DFT results

Compound, Symmetry, System, Theory, Remark, Surface energy γ [J/m^2]
MoCoNi2, Cmcm, "(001) surface, 8.3 Å film", DFT-HSE06, doubtful: it includes the strain energy of another functional's geometry, 2.49
tetragonal Sr3Ti2O6(101) slab, I4/mmm, thickness t = 11.5 Å, DFT-HSE06, doubtful: it includes the strain energy of another functional's geometry, 0.93
monoclinic Ag4Al7(001) slab, C2/m, thickness t = 13.1 Å, DFT-r2SCAN, -, 1.08
monoclinic NbW3Mo6(010) slab, P2_1/m, thickness t = 4.4 Å, SevenNet-l3i5 (machine-learned potential), -, 2.59
rhombohedral RuPt(11-20) slab, R-3m, thickness t = 8.1 Å, r²SCAN+rVV10, doubtful: it includes the strain energy of another functional's geometry, 2.83
orthorhombic Y3AsS2(100) slab, Immm, thickness t = 7.9 Å, rev-vdW-DF2, doubtful: it includes the strain energy of another functional's geometry, 1.36
CoPtNi2Si5, P3m1, "(11-20) surface, 5.6 Å film", r²SCAN+rVV10, -, 1.87
Sc5IrIn4, P4/mmm, "(110) surface, 8.9 Å film", MACE-MPA-0 (machine-learned potential), -, 1.03
orthorhombic UPt(001) slab, Cmcm, thickness t = 7.9 Å, DFT-PBEsol, -, 1.70
YbAl2Si2, P-3m1, "(11-20) surface, 8.3 Å film", MS-PBEl, doubtful: it includes the strain energy of another functional's geometry, 0.97
trigonal Co2PtNiCu4(11-20) slab, P3m1, thickness t = 6.4 Å, MACE-MPA-0 (machine-learned potential), -, 1.71
cubic MgZrZn2(110) slab, Fm-3m, thickness t = 20.7 Å, DFT-r2SCAN, -, 1.29